Simulation summary

Formula  Symmetry  System  Method  Theoretical band-gap energy [eV]  measured
Al2BPAs2  P3m1  at 9 GPa  hybrid DFT (HSE06)  1.14  -
BeGa2SiN4  I-42m  -  revM11  10.16  -
rhombohedral GeSi<sub>6</sub>C  R3m  +1.6% uniaxial strain along [1-100]  DFT (LDA)  0.00  -
orthorhombic AuCu  Pmma  -  WC  0.00  -
AgHg2ScSe4  I-42m  on the lattice of AgHg2AlSe4  DFT (r2SCAN)  0.95  -
rhombohedral ZnSiN<sub>2</sub>  R-3m  +1% uniaxial strain along [0001]  hybrid DFT (HSE06)  3.69  -
tetragonal ordered CdS<sub>0.75</sub>Te<sub>0.25</sub>  P-4m2  -  DFT-PBEsol  0.48  -
orthorhombic In<sub>2</sub>AlAs<sub>3</sub>  C222<sub>1</sub>  on the lattice of In2AlP3  hybrid DFT (HSE06)  1.84  -
tetragonal NbRh  P4/mmm  +0.8% biaxial strain in the (100) plane  SCAN  0.00  unstrained NbRh (L1_0, P4/mmm): band gap = 0 eV (a metal, no gap)
BaLaN4  C2  -  hybrid DFT (HSE06)  0.00  -
triclinic CuHg<sub>2</sub>As<sub>2</sub>O<sub>8</sub>  P-1  -  B3LYP  3.50  -
monoclinic HfTaZrSi<sub>6</sub>  P2  -  DFT (r2SCAN)  0.00  -
hexagonal Al<sub>3</sub>PAs<sub>2</sub>  P6<sub>3</sub>mc  -  HSEsol  2.28  -
CuGa3P2S2  P-4m2  -  SG4  0.75  -
beryllium silver titanium sulfide (BeAg2TiS4)  No. 121  -2% axial strain in the [100] direction  hybrid DFT (HSE06)  1.95  -
SrCaSn2O6  Imm2  -  HSEsol+SOC  3.68  -
monoclinic K<sub>2</sub>Li<sub>2</sub>PtO<sub>4</sub>  C2/m  +1% uniaxial strain along [001]  DSH  4.83  -
orthorhombic ScNbB<sub>2</sub>  Amm2  -  hybrid DFT (HSE06)  0.00  -
trigonal MgBeZnSe<sub>3</sub>  P3m1  -  hybrid DFT (HSE06)  3.18  -
Re2FeSn3  Cmmm  on the lattice of Mn2FeSn3  DFT-PBEsol  0.00  -
rhombohedral ScBN<sub>2</sub>  R3m  -  TM  1.89  -
trigonal Hg<sub>3</sub>Se<sub>2</sub>Te  P3m1  -  LC-ωPBE  3.76  -
IrIn6  P4/mmm  +1.5% biaxial strain in the (110) plane  HISS  0.00  -
tetragonal TaNi  P4/nmm  +1.5% biaxial strain in the (001) plane  hybrid DFT (HSE06)  0.00  -